Simulation summary

Crystal, Symmetry, System, Method, Remark, Result
α-quartz SiO2, -, "Pt(i), charge -1, spin 1/2, about C1 symmetry, nucleus: O with 2 Si at 1.61 to 1.72 Å, 2.84 Å from the atom with the most spin", DFT-HSE06, this charge is never the stable one, isotropic ¹⁷O HFCC -22.5 MHz; anisotropic part b of the ¹⁷O hyperfine interaction (A∥ = a_iso + 2b) -7.84 MHz; e²qQ/h for ¹⁷O -4.25 MHz; asymmetry of the EFG tensor 0.64; atomic spin population (Voronoi partitioning) 0.047 electrons; integrated s spin density inside the atomic PAW sphere 0.003 electrons
monoclinic HfO2, P21/c, "interstitial F next to interstitial H, charge +1, spin 1/2, about C1 symmetry, nucleus: O with 3 Hf at 2.07 to 2.16 Å and 1 O at 2.23 Å, 2.23 Å from the atom with the most spin", PBEsol on HSE06 geometries, -, isotropic ¹⁷O HFCC -40.5 MHz; anisotropic part b of the ¹⁷O hyperfine interaction (A∥ = a_iso + 2b) -39.3 MHz; e²qQ/h for ¹⁷O -3.65 MHz; atomic spin population (Voronoi partitioning) 0.247 electrons
alpha-Al2O3, R-3c, "Fe on Al's site, charge -2, spin 3/2, about C3 symmetry, nucleus: O with 3 Al at 1.77 to 1.87 Å and 1 Fe at 2.02 Å, 2.02 Å from the atom with the most spin, mean of 3 alike", DD-PBE0 on HSE06 geometries, -, isotropic ¹⁷O HFCC -6.76 MHz; anisotropic part b of the ¹⁷O hyperfine interaction (A∥ = a_iso + 2b) -1.46 MHz; e²qQ/h for ¹⁷O 2.18 MHz; atomic spin population (Voronoi partitioning) 0.023 electrons
m-ZrO2, -, "C(i), charge +1, spin 1/2, about C1 symmetry, nucleus: O with 3 Zr at 2.02 to 2.13 Å, 2.56 Å from the atom with the most spin", r2SCAN on HSE06 geometries, this charge is never the stable one; in a test radical the isotropic part was over 25% off the all-electron value, isotropic ¹⁷O HFCC -7.74 MHz; anisotropic part b of the ¹⁷O hyperfine interaction (A∥ = a_iso + 2b) -2.42 MHz
cubic In2O3, -, "O(i)-Si(In) pair, charge +2, spin 1/2, on the In site with 6 O at a mean 2.19 Å, about C1 symmetry, nucleus: O with 1 Si at 1.77 Å and 2 In at 2.21 to 2.25 Å, 2.36 Å from the atom with the most spin", DD-PBE0 on HSE06 geometries, -, isotropic ¹⁷O HFCC -13.0 MHz; anisotropic part b of the ¹⁷O hyperfine interaction (A∥ = a_iso + 2b) -13.2 MHz; atomic spin population (Voronoi partitioning) 0.076 electrons
Ga1 In1 O4 Zn1, #10, "Vac(Ga), Ga and Zn ordered in rows, charge 0, spin 1/2, about C1 symmetry, nucleus: O with 1 O at 1.32 Å and 1 In at 2.34 Å, part of the defect and with the most spin", DD-PBE0 on HSE06 geometries, the state is in doubt, isotropic ¹⁷O HFCC -50.8 MHz; anisotropic part b of the ¹⁷O hyperfine interaction (A∥ = a_iso + 2b) -90.3 MHz; e²qQ/h for ¹⁷O 17.4 MHz; atomic spin population (Voronoi partitioning) 0.524 electrons